compound & symmetry & case & theory & remark & result \\
\hline
orthorhombic Cu$_{4}$Er$_{3}$Si$_{4}$ & Immm, orthorhombic & - & r²SCAN & - & total e–ph coupling constant 0.18; percentage of the electron-phonon coupling constant λ from the three lowest branches 15 %; superconducting critical temperature T$_{c}$ in the absence of 4f moments 0.00 K; superconducting transition temperature from an anisotropic calculation without 4f moments 0.00 K; Sommerfeld constant γ including the electron-phonon factor (1 + λ) 6.3 mJ/(K² mol of formula units); D(E$_{F}$) including both spins 0.21 per eV per atom \\
triclinic TaSbF$_{10}$ & P$\bar{1}$, triclinic & p-type carriers & r²SCAN with spin–orbit coupling & The holes are so heavy that they may hop rather than move in bands, which the calculation assumes & largest ratio of power factor to scattering time at room temperature 3.9 ×10¹⁰ W/(m K² s); largest ratio of power factor to scattering time at 600 K 5.4 ×10¹⁰ W/(m K² s); largest ratio of power factor to scattering time at 900 K 5.6 ×10¹⁰ W/(m K² s) \\